First-principles data

the reaction (MeCp)* → cyclo[C(CH2)CHCHCHCH]* + H* on Ru(0001) / r2SCAN+rVV10//rev-vdW-DF2 (remark: not checked against measurements) / ΔE_r (each adsorbed species calculated separately): -0.67 eV
amorphous In-Zn oxide (In:Zn = 1:1), O atom (neighbours In at 2.10 Å (which has 6 O), In at 2.12 Å (4 O), In at 2.18 Å (6 O); 3.3 Å from the defect) at an O vacancy (charge +1; the missing O was bonded to 2 In and 2 Zn; nearest metals Zn at 1.9 Å, In at 2.0 Å, In at 2.1 Å, Zn at 2.3 Å and Zn at 3.1 Å) / LAK on r2SCAN geometries (remark: a learned potential made the glass; it may ionize in a larger cell; this form is never the stable one in HSE06) / local s spin magnetization inside the PAW sphere: 0.004 electrons / p component of the local spin magnetization in the PAW sphere: 0.053 electrons
hydrogen interstitial (H_i) in a-InGaZnO₄ quenched at a rate of 3 K/ps, S7 (168-atom structural model) / HISS (remark: a learned potential made the glass; the activation energy is too high, to judge by measurements) / long-range migration barrier from the lowest-energy site, charge state +1: 1.17 eV
activated complex in the gas-phase addition reaction between MoO₂I₂ and SiH₄ that gives Mo(SiH₃O)(OH)I₂, S = 0 pathway / ωB97X-D3(BJ) / H···Si separation in the bond undergoing cleavage: 1.80 Å / H-Si Mayer bond order (breaking bond): 0.42 / distance between the H and O atoms of the bond being made: 1.24 Å / Mayer bond order of the incipient H···O bond: 0.45 / distance between the Si and O atoms of the bond being made: 1.97 Å / Mayer bond order of the incipient Si···O bond: 0.59